Simulation summary

formula  space group  case  functional  remark  result
monoclinic F₈TiZn₂  No. 12  conduction-band electrons  HSE06 with spin–orbit coupling  The electrons are so heavy that they may hop rather than move in bands, which the calculation assumes  Seebeck coefficient S at T = 600 K and doping concentration 1e+18 cm⁻³ -799 μV K⁻¹; Seebeck coefficient S at T = 600 K and doping concentration 1e+19 cm⁻³ -601 μV K⁻¹; Seebeck coefficient S at T = 600 K and doping concentration 1e+20 cm⁻³ -403 μV K⁻¹; Seebeck coefficient S at T = 600 K and doping concentration 1e+21 cm⁻³ -209 μV K⁻¹
AgAuF4  I4/mcm  -  r2SCAN with spin–orbit coupling  The undoped crystal's own electrons and holes change the coefficient by 10 μV/K or more up to 10¹⁹ per cm³ at 900 K, and the second set's often at heavier doping and lower temperature too. Those values hang on the gap, and on giving electrons and holes the same relaxation time. r2SCAN usually makes a gap too narrow. HSE06 gives these bands a gap of 2.66 eV; The holes are so heavy that they may hop rather than move in bands, which the calculation assumes  intrinsic Seebeck coefficient at 600 K with DOS scattering -956 μV K⁻¹; intrinsic Seebeck coefficient at 900 K with DOS scattering -634 μV K⁻¹